Computed values

- dried a-SiO2 with strained, exposed Si atoms and 1.4 free OH groups per nm², surface Si atom (bonded to 3 O, and to O of the adsorbate; 1.5 Å below the adsorbate-free surface's top heavy atom) beside reacted HCOOH (split into CHO2 (on Si) and H (on O)), at a coverage of 0.69/nm²: r2SCAN+rVV10 (remark: one small patch, and a learned potential made the glass; the surface is metastable, as it has a lower form; other products may be lower) shortest Si-O bond distance 1.61 Å, distance from Si to its farthest bonded O neighbor 1.62 Å, bond length between surface Si and adsorbate O 1.68 Å